Compound  Space group  Method  Remark  Mixing enthalpy with respect to P4/nmm LuOBr and P4/nmm BiOBr [meV atom⁻¹]
Lu3BiO4Br4  I4mm  GGA-PBEsol  doubtful: it includes the strain energy of another functional's geometry  25.25